## Ni4 Pd4 Pt1 (I4/mmm, #139), neutral interstitial O atom, 27-atom cell, chemical potentials of the pure elements
r2SCAN+rVV10 results
formation energy: 0.1 eV

## Mo3 Se7 Ta1 Te1 (P3m1, #156), neutral Se on the Mo site (site 2 of 3), 36-atom cell, chemical potentials of the pure elements
rVV10 results
formation energy: 4.1 eV

## Ge1 In4 S3 (I4/mmm, #139), neutral In vacancy (next to 2 Ge and 4 S), 32-atom cell, chemical potentials of the pure elements
HSE06 results
remark: doubtful: it includes the strain energy of another functional's geometry
formation energy: 0.7 eV

## Cu1 Na1 S1 (P63/mmc, #194), neutral Na on the Cu site, 24-atom cell, chemical potentials of the pure elements
r2SCAN results
formation energy: -0.1 eV

## Al1 Lu1 Si1 (Cmcm, #63), neutral Al vacancy, 36-atom cell, chemical potentials of the pure elements
r2SCAN+SOC results
remark: doubtful: it includes the strain energy of another functional's geometry
formation energy: 1.7 eV

## In5 N6 Sc1 (P3m1, #156), neutral In vacancy (site 5 of 5), 36-atom cell, chemical potentials of the pure elements
WC results
remark: doubtful: it includes the strain energy of another functional's geometry
formation energy: 6.6 eV

## As2 Ga5 In2 Sb5 (Imm2, #44), neutral As on the Sb site (next to 4 Ga), 28-atom cell, chemical potentials of the pure elements
MACE-MPA-0 (machine-learned potential) results
formation energy: -0.1 eV

## HfIr2In (I4/mmm), neutral In-on-Hf antisite, 32-atom cell, from the pure elements
r2SCAN results
formation energy: 2.5 eV

## Ge4 Se1 Sn2 Te5 (Pm, #6), neutral Te vacancy (site 5 of 5), 48-atom cell, chemical potentials of the pure elements
HSE06 results
remark: doubtful: it includes the strain energy of another functional's geometry
formation energy: 1.9 eV

## Sr5Ga9 (C2/m), neutral Sr vacancy (18-fold site), 42-atom cell, Sr-rich
r2SCAN-L results
remark: doubtful: it includes the strain energy of another functional's geometry
formation energy: 1.0 eV

## Ge1 Hg1 Te1 (P3m1, #156), neutral Ge vacancy, 27-atom cell, chemical potentials of the pure elements
r2SCAN-L results
remark: doubtful: it includes the strain energy of another functional's geometry
formation energy: 0.3 eV

## Co2 Y1 Zn1 (R3m, #160), neutral interstitial Zn, 32-atom cell, chemical potentials of the pure elements
r2SCAN results
formation energy: 0.9 eV

## Rh2 Ta3 V3 (R32, #155), neutral Ta vacancy, 32-atom cell, chemical potentials of the pure elements
r2SCAN results
formation energy: 3.8 eV

## Mg1 Y3 Zn4 (R-3m, #166), neutral Y on the Zn site (14-fold site), 32-atom cell, chemical potentials of the pure elements
BEEF-vdW results
remark: doubtful: it includes the strain energy of another functional's geometry
formation energy: 2.0 eV

## Ga2 Sr1 Zn3 (P6/mmm, #191), neutral Zn on the Ga site, 36-atom cell, chemical potentials of the pure elements
HSE06 results
remark: doubtful: it includes the strain energy of another functional's geometry
formation energy: -0.1 eV

## O2I (P21/c), neutral O vacancy (site 3 of 4), 24-atom cell, O-rich
MACE-MPA-0+D3(BJ) (machine-learned potential) results
formation energy: 1.3 eV

## Ga3 U1 (Pm-3m, #221), neutral U vacancy, 32-atom supercell, U-rich conditions
r2SCAN results
remark: doubtful: it includes the strain energy of another functional's geometry
formation energy: 2.9 eV

## Hf1 N5 Nb1 Zr3 (R3m, #160), neutral Zr vacancy (site 3 of 3), 30-atom cell, chemical potentials of the pure elements
PBEsol results
formation energy: 3.2 eV

## gersdorffite (NiAsS) (P213, #198), neutral S on the Ni site, 24-atom cell, chemical potentials of the pure elements
LDA results
remark: doubtful: it includes the strain energy of another functional's geometry
formation energy: 1.6 eV

## Al2 La1 O6 Y1 (Imm2, #44), neutral Al vacancy, 40-atom cell, chemical potentials of the pure elements
MACE-MPA-0 (machine-learned potential) results
formation energy: 11.2 eV

## VMo3Ge5Si3 (Pm), neutral Si vacancy (next to 2 Ge, 2 Mo and 2 V), 24-atom cell, from the pure elements
SevenNet-l3i5 (machine-learned potential) results
formation energy: 1.8 eV

## Ta7Ir (Pm-3), neutral Ta vacancy (12-fold site), 32-atom cell, Ta-rich
r2SCAN results
formation energy: 3.4 eV

## Hg1 Se2 Zn1 (P3m1, #156), neutral interstitial Hg, 48-atom cell, chemical potentials of the pure elements
rev-vdW-DF2 results
remark: doubtful: it includes the strain energy of another functional's geometry
formation energy: 1.1 eV

## Ra2LuSbO6 (Fm-3m), neutral O vacancy, 30-atom cell, from the pure elements
PBEsol results
formation energy: 4.5 eV

## Al2 In3 P5 (Cm, #8), neutral Al vacancy (site 1 of 2), 30-atom cell, chemical potentials of the pure elements
r2SCAN results
formation energy: 4.7 eV

## Gd5 O12 V2 (C2, #5), neutral O vacancy (site 6 of 6), 38-atom cell, chemical potentials of the pure elements
r2SCAN results
remark: doubtful: it includes the strain energy of another functional's geometry
formation energy: 4.3 eV

## Sc4Zn3Al (R-3m), neutral Zn-on-Sc antisite (8-fold site), 32-atom cell, from the pure elements
PBEsol results
formation energy: 0.9 eV

## Al3 As4 Ga1 (Cm, #8), neutral As vacancy (site 3 of 8), 32-atom cell, chemical potentials of the pure elements
PET-OMat-S (machine-learned potential) results
formation energy: 3.5 eV

## Ta2W3Mo2 (C2/m), neutral Ta-on-W antisite (14-fold site), 28-atom cell, from the pure elements
AM05 results
remark: doubtful: it includes the strain energy of another functional's geometry
formation energy: -0.2 eV

## Hf3Ta2Ga3 (P-31m), neutral Ga vacancy, 48-atom cell, from the pure elements
r2SCAN results
formation energy: 3.8 eV

## As1 La2 Te1 (R-3m, #166), neutral As vacancy, 28-atom cell, chemical potentials of the pure elements
rMS-RPBEl results
remark: doubtful: it includes the strain energy of another functional's geometry
formation energy: 4.0 eV

## Cd5 Se8 Zn3 (Cm, #8), neutral Cd vacancy (site 4 of 5), 32-atom cell, chemical potentials of the pure elements
r2SCAN+SOC results
remark: doubtful: it includes the strain energy of another functional's geometry
formation energy: 3.5 eV